DFT results

When cuprite (Cu₂O) ((001) biaxial strain, ε = +0.75%) is calculated with PBEsol, the density is 6.260 g/cm³, the mean distance to the nearest neighbour is 1.834 Å, the shortest distance from O to its first shell of neighbours is 1.834 Å, the longest distance from O to its first shell of neighbours is 1.834 Å and the strain normal to the (001) plane is -1.345 %. When unstrained Cu2O (Cu2O type, Pn-3m) is measured, the density is 6.1 g/cm³ (293 K, X-ray density).

When BaO₅Ti₂ (C2/m) is calculated with PBE, the mean electron mass is 0.86 electron masses.

We ran MACE-MPA-0 (machine-learned potential) on MoFeAl6 (C2/m) (+2.4% biaxial strain in the (100) plane) and found that its volume is 14.5 Å³ per atom.

We ran r2SCAN on LuO₄Ta (P4̄m2) and found that its hole mass (harmonic mean over directions) is 1.497 m_e.

When ordered SnS₁.₅Se₀.₅ (Ima2) ((001) biaxial strain, ε = +2%) is calculated with PBEsol, the volume is 24.7 Å³ per atom.

We ran PBE on ordered PbZr₀.₅Ti₀.₅O₃ (P4mm) and found that its energy of formation is -2.38 eV per atom.

We ran PBE+U on F₅FePdRb (Imma) and found that its volume is 16.7 Å³ per atom.

When Heusler Co₂FeIn (Fm3̄m) is calculated with WC, the mean Fermi velocity is 5.792 10⁵ m/s and the largest spin moment on one atom is 2.805 μB.

We ran PBEsol on antifluorite Li₂O ((001) biaxial strain, ε = +3.6%) and found that its energy relative to the unstrained cell is 13.71 meV/atom and its mean in-plane stress, positive in tension is 7.184 GPa.

When trigonal Te (P3₂21) (pressurized to 0.5 GPa) is calculated with PBE+D3(BJ), the change in volume is -1.392 %.

We ran PBE on AlAs₆In₅ (Cm) (in the In₅AlSb₆ lattice) and found that its computed band gap is 0.00 eV.

When CCr₆Cu₂N (Fm3̄m) ((111) biaxial strain, ε = +2.4%) is calculated with CHGNet 0.3.0 (machine-learned potential), the energy relative to the unstrained cell is 7.761 meV/atom and the mean in-plane stress, positive in tension is 4.430 GPa.

When S₂SeSn₃ (P3̄m1) (in the Cd₃S₂Se lattice) is calculated with PET-OMat-S (machine-learned potential), the elastic constant C11 is 153.8 GPa, the elastic constant C12 is 77.85 GPa, the elastic constant C13 is 109.6 GPa, the elastic constant C33 is 98.94 GPa and the elastic constant C44 is 74.51 GPa.

When CaNi₈Si₃ (C2/c) is calculated with PBE, the net moment is 0.00 μB per atom.

We ran PBEsol on w-BN (P6₃mc) ((112̄0) biaxial strain, ε = -1%) and found that its strain normal to the (11-20) plane is 0.224 %.

When AlGaO₃ (R3̄) (pressurized to 4.5 GPa) is calculated with PBEsol, the change in volume is -1.859 %.